Task: estimate the SCAN result for Rh$_6$CoNiAl$_8$ (space group I4/mmm, tetragonal) (remark: doubtful: it includes the strain energy of another functional's geometry).
Answer: formation energy -1.15 eV per atom

Task: estimate the BEEF-vdW result for NaAuPbSe$_2$ (space group P2/c, monoclinic).
Answer: formation energy -0.62 eV per atom

Q: What does r²SCAN give for D022 TaNi$_3$?
A: The formation energy is -0.34 eV per atom.

Q: What does r²SCAN give for BaCa$_6$ (space group R$\bar{3}$, rhombohedral) (remark: doubtful: it includes the strain energy of another functional's geometry)?
A: The formation energy is 0.04 eV per atom.

Q: What does optB86b-vdW give for CaLaSi$_2$ (space group Cmcm, orthorhombic) (remark: doubtful: it includes the strain energy of another functional's geometry)?
A: The formation energy is -0.67 eV per atom.

Task: estimate the WC result for RuCo2Ni2Al5 (space group P4mm) (remark: doubtful: it includes the strain energy of another functional's geometry).
Answer: formation energy -0.63 eV per atom

Task: estimate the LDA result for HfPdAgIn (space group F$\bar{4}$3m, cubic) (remark: doubtful: it includes the strain energy of another functional's geometry).
Answer: formation energy -0.42 eV per atom

Task: estimate the r2SCAN+SOC result for Sc$_3$GeTe$_2$ (space group Fddd, orthorhombic) (remark: doubtful: it includes the strain energy of another functional's geometry).
Answer: formation energy -1.28 eV per atom

Q: What does HSE give for Hf$_3$GeCN (space group P$\bar{3}$m1, trigonal)?
A: The formation energy is -1.15 eV per atom.

Q: What does GGA-PBEsol give for Ag$_2$SeS$_3$ (space group Cc, monoclinic)?
A: The formation energy is 0.02 eV per atom.

Q: What does r2SCAN+D3(BJ) give for Pd$_2$Te$_2$SeS (space group P3m1, trigonal)?
A: The formation energy is -0.33 eV per atom.

Task: estimate the PET-OMat-S (machine-learned potential) result for Lu$_3$NiAl$_3$Ge$_2$ (space group P$\bar{6}$2m, hexagonal).
Answer: formation energy -0.74 eV per atom